First-principles data

compound  symmetry  case  theory  remark  formation energy [eV per atom]  lab value
Bi5P3Zr4  Pm  -  DFT-LDA  -  -0.55  -
C5NTi6  P-3m1  -  GGA-PBEsol  -  -1.11  -
Ag2CdFeF7  Imma  -  PBE+U  -  -2.08  -
ordered Si0.5Ge0.5  Pmm2  -  PBE+SOC  -  0.03  -
c-S2Ti  -  -  PET-OMat-S (machine-learned potential)  -  -1.27  S2Ti (hexagonal, P-3m1): formation enthalpy -407.1 kJ/mol (298 K)
ScAlN2  P2/m  -  GGA-PBEsol  -  -1.64  -
B2SiTa3  P-3m1  -  DFT-LDA  -  -0.49  -
CdSe3Te3Zn5  P3m1  -  PET-OMAD-S+D3(BJ) (machine-learned potential)  -  -0.40  -
ordered In0.5Ga0.5Se0.5Te0.5  P-6m2  -  PBE+D3(BJ)  -  -0.35  -
CaO4S  F-43m  -  r2SCAN meta-GGA  doubtful: it includes the strain energy of another functional's geometry  -2.26  CaO4S (Cmcm): formation enthalpy -1432.7 kJ/mol (298 K)
BeHgTe4Zn2  C2  -  GGA-PBE  -  -0.23  -
NiCu2  I4/mmm  -  r2SCAN meta-GGA  doubtful: it includes the strain energy of another functional's geometry  0.04  -
CdPbS2  P3m1  -  PET-OMAD-S (machine-learned potential)  -  -0.45  -
BiGaGe2Te5  P3m1  -  rev-vdW-DF2  -  -0.14  -
tetragonal BiLaOS2  -  -  PBE+D3(BJ)  -  -1.89  -
ordered Hf0.5Zr0.5FeSi  P-62m  -  GGA-PBE  -  -0.71  -
GeN4OSeSi3  P1  P1 atomic arrangement with 38% mixed pairs  r2SCAN meta-GGA  doubtful: it includes the strain energy of another functional's geometry  -1.15  -
Bi2O6PbTi  R3  -  GGA-PBEsol  -  -1.77  -
ordered Hf0.375Zr0.625Si  Pm  -  SCAN  doubtful: it includes the strain energy of another functional's geometry  -0.90  -
TiNbCSi  R3m  -  SevenNet-l3i5 (machine-learned potential)  -  -0.73  -
Al2CoPt  P4/mmm  -  GGA-PBE  -  -0.77  -
AgCd2GaS4  Pmn21  -  TPSS  doubtful: it includes the strain energy of another functional's geometry  -0.53  -
HfO2  C2/m  -  SevenNet-0 (machine-learned potential)  -  -3.55  HfO2 (phase not stated): formation enthalpy -1140 kJ/mol (298 K)
AlBN2  R3m  -  DFT-LDA  doubtful: it includes the strain energy of another functional's geometry  -1.30  -
AlCuIr  C2/m  -  GGA-PBE  -  -0.37  -
Ni3Pd  Fm-3m  -  revPBE  -  0.11  -
ordered ReMoS2.5Se1.5  -  freestanding sheet  PET-MAD-S 1.6 (machine-learned potential)  -  -0.61  -
Zr4Mo2BN  P-3m1  -  GGA-PBE  -  -0.30  -
AgF6TiTl2  Fm-3m  -  r2SCAN+rVV10  doubtful: it includes the strain energy of another functional's geometry  -2.46  -
vacancy-ordered double perovskite Cl6Rb2Sn  -  -  SevenNet-l3i5+D3(BJ) (machine-learned potential)  -  -1.66  formation enthalpy -1529 kJ/mol (single crystal, 298 K)
BaHfO7V2  Imma  -  r2SCAN meta-GGA  -  -2.93  -
PtS2Se2Sn  P-3m1  -  PBE+D3(BJ)  -  -0.38  -